Simulation summary

When C₁₈H₁₄AuCl₂PS (space group P1̄) is calculated with hybrid DFT (HSE06), the theoretical band gap is 3.54 eV.